DFT results

[PBEsol + Landauer transport] B20 CoSi(001) / 7 atomic planes of N-terminated rock-salt TaN(111) / B20 CoSi(001) junction, listed from the bottom up, matched at 5:12:5 surface cells, strained by up to 2.7%, each crystal's close-packed rows turned from the last one's by 7° then 7° (remark: the same calculation in r2SCAN missed its lab check on sharp joins of pure metals; an idealized interface; a layer is distorted or partly rebuilt; sensitive to the cell, as the crystal has few channels; its magnetic state is unsure): specific resistance = 76.4 fΩ m², mean electron reflection probability = 85.7 %, Landauer conductance per unit area = 0.01122 ×10¹⁵ S/m²